Calculated properties

With BLYP, we obtain for SnSiGe2O8 (P-1) (-0.5% biaxial strain in the (001) plane) a cell volume per atom of 10 Å^3/atom. With DFT-PBEsol, we obtain for ordered Sn<sub>0.5</sub>Si<sub>0.5</sub>O<sub>2</sub> (P2<sub>1</sub>) (external pressure of 2.5 GPa) a lattice parameter a of 4.113 Å, a cell length b of 4.119 Å, a c-axis length of 8.531 Å, a theoretical density of 4.844 g/cm^3, an avg. NN distance r<sub>NN</sub> of 1.774 Å and a minimum first-shell coordination distance d<sub>min</sub> of Si of 1.636 Å. Calculations on a two-dimensional crystal of Bi<sub>4</sub>Sb<sub>2</sub>Se<sub>9</sub> with MACE-MPA-0 (machine-learned potential) yield an enthalpy of formation of -0.4 eV atom⁻¹. Calculations on W<sub>4</sub>N<sub>3</sub> (I4/mmm) (external pressure of 4 GPa) with PET-OMAD-S (machine-learned potential) yield a cell volume per atom of 11 Å^3/atom.